With MACE-MPA-0 (machine-learned potential), we obtain for Sc6FeAg2 intermetallic (Amm2, no. 38) (+1.6% biaxial strain parallel to (010)) (remark: doubtful) a total energy per atom referenced to zero strain of 1.500 meV/atom and a mean in-plane normal stress in the tension-positive convention of 0.683 GPa.
With PBEsol, we obtain for Ga4AlAs2Sb3 (Imm2) (+2% biaxial strain in the (100) plane, other dimensions held) a total energy per atom referenced to zero strain of 8.334 meV/atom and a mean in-plane normal stress in the tension-positive convention of 2.575 GPa.
Calculations on CSe2 (P42/mnm) (+0.75% shear strain between [110] and [001]) with r²SCAN+D3(BJ) yield a total energy per atom referenced to zero strain of 0.027 meV/atom and a σ_shear of 0.027 GPa.
Calculations on Fe3CoSi4 (R3) (+2.4% biaxial strain in the (0001) plane) with MACE-MPA-0 (machine-learned potential) yield a total energy per atom referenced to zero strain of 14.85 meV/atom and a mean in-plane normal stress in the tension-positive convention of 8.826 GPa.
With PET-OMAD-S+D3(BJ) (machine-learned potential), we obtain for Ag2SnCl6 (silver tin chloride) (R-3, no. 148) ((0001) in-plane biaxial strain of -3%, no out-of-plane cell relaxation) a total energy per atom referenced to zero strain of 9.260 meV/atom and a mean in-plane normal stress in the tension-positive convention of -2.350 GPa.
Calculations on Sb2SSeTe (C2/m) (-2% biaxial strain in the (100) plane) with vdW-DF2 yield a total energy per atom referenced to zero strain of 6.155 meV/atom and a mean in-plane normal stress in the tension-positive convention of -1.545 GPa.
Calculations on tantalum monophosphide (I41md, no. 109) (-3% biaxial strain parallel to (100)) with SCAN yield a total energy per atom referenced to zero strain of 32.34 meV/atom and a mean in-plane normal stress in the tension-positive convention of -11.18 GPa.
Calculations on InSiTe3 (P-31m, no. 162) (+1% biaxial strain parallel to (0001)) with rev-vdW-DF2 yield a total energy per atom referenced to zero strain of 1.613 meV/atom and a mean in-plane normal stress in the tension-positive convention of 0.840 GPa.
With EAM (force field), we obtain for Ta5Pd2 intermetallic (I4/mmm, no. 139) (+3.6% axial strain in the [100] direction) a total energy per atom referenced to zero strain of 7.046 meV/atom and a uniaxial stress (+ tensile, − compressive) of 3.757 GPa.
With PET-OMat-S (machine-learned potential), we obtain for CeRhIn intermetallic (P-62m, no. 189) ((0001) in-plane biaxial strain of +1.5%, no out-of-plane cell relaxation) a total energy per atom referenced to zero strain of 5.920 meV/atom and a mean in-plane normal stress in the tension-positive convention of 2.729 GPa.
With PET-MAD-S 1.6 (machine-learned potential), we obtain for Si5GeC4 (Imm2) (+2% uniaxial strain along [100]) a total energy per atom referenced to zero strain of 4.196 meV/atom and a uniaxial stress (+ tensile, − compressive) of 5.630 GPa.
With PBEsol, we obtain for Rh6CuNiAl4 intermetallic (I4/mmm, no. 139) (+2.4% biaxial strain parallel to (001)) (remark: doubtful) a total energy per atom referenced to zero strain of 13.62 meV/atom.
Calculations on epsilon-cobalt monosilicide ((110) in-plane biaxial strain of +3%, no out-of-plane cell relaxation) with MACE-MPA-0 (machine-learned potential) yield a total energy per atom referenced to zero strain of 31.66 meV/atom and a mean in-plane normal stress in the tension-positive convention of 14.29 GPa.
With MACE-MPA-0 (machine-learned potential), we obtain for calcium nickel nitride (P4/mmm, no. 123) (+0.8% axial strain in the [001] direction) a total energy per atom referenced to zero strain of 1.343 meV/atom and a uniaxial stress (+ tensile, − compressive) of 3.573 GPa.
Calculations on Cu2ZnSi2 (copper zinc silicide) (C2/m, no. 12) (+1% biaxial strain parallel to (001)) with HSEsol (remark: doubtful) yield a total energy per atom referenced to zero strain of 1.597 meV/atom.
Calculations on Ag2WBr6 (R-3) (+1.5% biaxial strain in the (0001) plane) with r²SCAN+rVV10 yield a total energy per atom referenced to zero strain of 1.731 meV/atom and a mean in-plane normal stress in the tension-positive convention of 0.756 GPa.
With Vashishta (force field), we obtain for coesite (silicon(IV) oxide) (-0.8% biaxial strain parallel to (010)) a total energy per atom referenced to zero strain of 0.507 meV/atom and a mean in-plane normal stress in the tension-positive convention of -0.858 GPa.
With spline MEAM (force field), we obtain for W (Pm-3n) (-1.5% uniaxial strain along [110]) a total energy per atom referenced to zero strain of 2.461 meV/atom and a uniaxial stress (+ tensile, − compressive) of -3.268 GPa.
With PBEsol, we obtain for La2YCu3O6 (lanthanum yttrium copper oxide) (C2/m, no. 12) ((001) in-plane biaxial strain of +3%, no out-of-plane cell relaxation) a total energy per atom referenced to zero strain of 20.69 meV/atom and a mean in-plane normal stress in the tension-positive convention of 6.455 GPa.
Calculations on chalcopyrite zinc silicon diarsenide (-3.6% biaxial strain parallel to (110)) with r2SCAN yield a total energy per atom referenced to zero strain of 30.51 meV/atom and a mean in-plane normal stress in the tension-positive convention of -6.407 GPa.
Calculations on WV3CN2 (Imm2, no. 44) ((010) in-plane biaxial strain of +2.4%, no out-of-plane cell relaxation) with r2SCAN (remark: doubtful) yield a total energy per atom referenced to zero strain of 26.08 meV/atom.
Calculations on selenium monosulfide (P1, no. 1) (+1% biaxial strain parallel to (001)) with PET-MAD-S 1.6+D3(BJ) (machine-learned potential) (remark: doubtful: it relaxed to a cell whose proportions differ from the given one's by over 8%) yield a total energy per atom referenced to zero strain of 0.231 meV/atom and a mean in-plane normal stress in the tension-positive convention of 0.118 GPa.
With r2SCAN, we obtain for epsilon-iron monosilicide (under uniaxial strain of +3% in the [110] direction, other dimensions fixed) a total energy per atom referenced to zero strain of 12.98 meV/atom and a uniaxial stress (+ tensile, − compressive) of 12.67 GPa.
Calculations on MgAu2Ga intermetallic (Fm-3m, no. 225) (+1.6% biaxial strain parallel to (001)) with mBEEF (remark: doubtful: the k-mesh, or the interpolation on it, may be too coarse) yield a total energy per atom referenced to zero strain of 1.360 meV/atom and a mean in-plane normal stress in the tension-positive convention of 0.438 GPa.